Computed values

We ran transition-state theory on optB88-vdW//r2SCAN+rVV10 on butyl(dimethylamino)dimethylsilane adsorbed on OH-terminated amorphous SiO2 (4.1 OH nm⁻²) (10 Pa gas pressure, 1.45 nm² cell) (remark: not checked against measurements; one patch of a glass that a learned potential made; the slab has a lower form) and found that its log10 of the equilibrium fractional coverage by the intact molecule, ignoring reactions (250 °C) is -1.8.

We ran transition-state theory on r2SCAN+rVV10 on (2,4-dimethylpentadienyl)(ethylcyclopentadienyl)ruthenium adsorbed on a full inhibitor layer of trimethoxy(propyl)silane (bound by Si(nPr)(OMe)3 → SiC6H15O3* + ½ H2; 1.9 per nm²), less one molecule per cell, on Ru(0001) (clean surface) (10 Pa gas pressure, 1.57 nm² cell) (remark: not checked against measurements; with estimated vibrations) and found that its log10 of the equilibrium fractional coverage by the intact molecule, ignoring reactions (250 °C) is -0.7.